Simulation summary

Nb₂Bi₂TeSe₇ (Pm) by SCAN (remark: doubtful: it includes the strain energy of another functional's geometry) => enthalpy of mixing ΔH_mix from the Pmn21 end members BiNbTe₄ and BiNbSe₄ 3.140 meV per atom
Nb₂Bi₂Te₃Se₅ (Pm) by PBE+D3(BJ) (remark: doubtful: the cell and its end members may not have kept one structure) => enthalpy of mixing ΔH_mix from the Pmn21 end members BiNbTe₄ and BiNbSe₄ 4.366 meV per atom